Simulation summary

| Compound | Symmetry | Theory | Formation enthalpy [eV/atom] |
|---|---|---|---|
| ZnFeZr₂ | Fm-3m, cubic | DFT-PBEsol | -0.2 |
| GaSiAsO₅ | P2₁/c, monoclinic | r2SCAN+rVV10 | -2.1 |
| SrZnTe2 | P212121 | DFT-r2SCAN | -1.2 |
| CaHf5Pd | I4/mmm | DFT-r2SCAN | -0.2 |